DFT results

Mn3Fe3PtCo (P4mm) by r²SCAN → magnetic moment per atom 2.44 μB per atom
GaIn₃As₂Sb₂ (Pm) by r2SCAN+rVV10 → atomic volume 29.8 Å3/atom
Sr2Cu2MgO2Se2 (I4/mmm), at 16 GPa by TASK → calculated Eg (direct) 2.876 eV
36H-SiC (P3m1), -0.75% biaxial strain in the (0001) plane by GFN1-xTB (tight binding) → electron effective mass m* 0.75 m0 [observed: unstrained SiC (α, wurtzite, P63mc): electron mass = 0.6 m_e]
WSn₂S₆ (C2/m) by rev-vdW-DF2 → formation enthalpy -0.49 eV atom⁻¹
LiCuBi₂O₂S₂ (P4̄m2) by G0W0+BSE → 50th-percentile optical transition energy 4.465 eV
Mo₂VTe₆ (C2/m) by TM → average DOS within approximately ±0.2 eV of the Fermi level 0.497 states/eV per atom, spin polarization near EF 23.21 %, largest on-site spin moment 1.555 μ_B
Sr3Mg2P4 (C2/m) by r²SCAN (remark: doubtful: the gap is so narrow that the bands may be crossed or inverted) → calculated band-gap energy 0.07 eV
PuCl₃, 2D slab by HSE → VBM depth below vacuum 6.76 eV
TaW2Cu (Fm-3m) by PET-OMat-S (machine-learned potential) → formation enthalpy 0.43 eV atom⁻¹
BaPb₂Hf₃O₉ (Cmmm) by MACE-MPA-0 (machine-learned potential) → atomic volume 14.5 Å3/atom
NbFeBC (P4/nmm) by MACE-MPA-0 (machine-learned potential) → incompressibility 193 GPa
ZnBi₂ (P3̄m1), +1.8% shear strain between [1-100] and [0001] by optB88-vdW → mean magnitude of the group velocity on the Fermi surface 6.636 10⁵ m/s, shear stress τ -0.231 GPa
AgNaVF₆ (F4̄3m) by SCAN → magnetic moment per atom 0.11 μB per atom
PtCuGaAl (F-43m) by SCAN → calculated band-gap energy 0.00 eV
Mg₃Y₂LuN₃O₃ (C2/m) by HISS → atomic volume 12.3 Å3/atom
SiSe2 (P-3m1), +1.5% biaxial strain in the (0001) plane by M06-SX → electron effective mass m* 0.31 m0
Zn2In3AlO8 (R-3m) by LDA (remark: doubtful) → directionally averaged hole effective mass (harmonic mean) 1.647 m0
LiCa₄TaNb₂O₁₂ (I4/mmm) by MS1 (remark: doubtful) → directionally averaged hole effective mass (harmonic mean) 1.315 m0
AuScO₂ (R3̄m), on the lattice of AgScO2 by B3LYP → c44 28.27 GPa, VRH Poisson's ratio 0.329, vL (polycrystal) 5.081 km/s, isotropic aggregate VS 2.564 km/s, Debye temperature from elastic constants 353.1 K
AgBC₄PN₃ (R3m), +2.4% uniaxial strain along [11-20] by GGA-PBEsol → atomic volume 20.0 Å3/atom
ZrRhGa (P6̄m2) by vdW-DF-C09 → formation enthalpy -0.74 eV atom⁻¹
ZrSn₃SSe₇ (P3m1) by r2SCAN+D3(BJ) → crystallographic density Dx 5.567 g/cm3, mean nearest-neighbour (NN) spacing 2.685 Å, lattice constant a 3.795 Å, mean distance between the zirconium site and the 6 closest atoms 2.691 Å
Li₂MgI₄ (P2/m) by evGW0@PBEsol → calculated band-gap energy 4.11 eV